{"compound": "L12 Ni3Pt", "space_group": "Pm-3m, cubic", "method": "DFT-r2SCAN", "Drude plasma energy ħΩ_p [eV]": 6.74, "square root of the mean-square Fermi velocity [×10⁵ m/s]": 3.92, "interconnect figure of merit ρλ [×10⁻¹⁶ Ω m²]": 5.79, "transport spin polarization [%]": 30}
{"compound": "orthorhombic Ca3GaGe2", "space_group": "Pnma, orthorhombic", "method": "DFT-r2SCAN", "Drude plasma energy ħΩ_p [eV]": 1.75, "square root of the mean-square Fermi velocity [×10⁵ m/s]": 2.41, "interconnect figure of merit ρλ [×10⁻¹⁶ Ω m²]": 42.0, "minimum plasma frequency [eV]": 0.88, "ħω_p (max) [eV]": 2.59, "resistivity × MFP along the best axis [×10⁻¹⁶ Ω m²]": 21.1}